According to ωB97M-V//ωB97X-D3(BJ), the gas-phase dissociative electron attachment e⁻ + In(NH2) → In + NH2⁻ (remark: not checked against measurements) has a 0 K thermochemical threshold energy of 2.37 eV.
According to optB88-vdW//PBE0-D3(BJ), the gas-phase reaction Pt(MeCp)(CH3)3 → Pt(CH3)2 + cyclo[C(CH3)CH(CH3)CHCHCH] (remark: not checked against measurements) has a ΔHr(T = 298 K) of 121.2 kJ/mol.
According to CCSD(T)//ωB97X-D3(BJ), the EI fragmentation of gaseous Nb(SH) to Nb⁺ (Nb(SH) + e⁻ → Nb⁺ + SH + 2e⁻) (remark: not checked against measurements; an atom's spin-orbit lowering may be too small) has a 0 K thermochemical threshold energy of 10.33 eV.
At the r²SCAN+rVV10//rev-vdW-DF2 level, the elementary step CH3CHCH2* + * → CH3CHCH* + H* on C54-TiSi2(111) with Si termination (remark: not checked against measurements) shows a ΔE of reaction with adsorbates at infinite separation of -0.01 eV.